We ran DD-RSH-CAM on Se on the Si site in FeSi-type RuSi in P2_13, No. 198 and found that its nearest-neighbor Se-Ru distance (charge state +2) is 2.38 angstrom, its Δr(Se) from the lattice site, q = +2 is 0.02 angstrom, its nearest-neighbor Se-Ru distance (charge state +1) is 2.38 angstrom and its Δr(Se) from the lattice site, q = +1 is 0.02 angstrom.